Crystal; Symmetry; Method; Result
AgBa₂Si₃; Fmmm; r2SCAN; "EFG V_zz (Ag) 18.8 ×10²¹ V/m²; EFG asymmetry (Ag) 0.07"
Os₃BaCs₂O₁₂; R-3m; r2SCAN; "EFG V_zz (Cs) -5.54 ×10²¹ V/m²; EFG asymmetry (Cs) 0.00; Cs quadrupolar coupling constant C_Q (absolute value) 0.459 MHz; highest ν_NQR(Cs) 0.098 MHz; EFG V_zz (Ba) 1.99 ×10²¹ V/m²; EFG asymmetry (Ba) 0.00"